HSE06 hybrid DFT gives a (112̄0) slab of Cs2 I3 K1 (around 10 Å thick, {110} surface in the parent cubic setting, substitutional Na on the outermost Cs sites) an ionization potential of 6.09 eV.
HSE06@PBE gives a sheet of In2AlGaS3Se (remark: doubtful) an ionization potential of 6.71 eV.